DFT results

According to DFT-PBEsol, antisite disorder in Al2Y (Fd-3m) (long-range order parameter 0.76, where 1 is ordered and 0 random) has a shortest distance from Y to the nearest Y of 2.79 Å, a shortest distance from Y to the nearest Al of 2.79 Å and a shortest distance from Al to the nearest Al of 2.53 Å.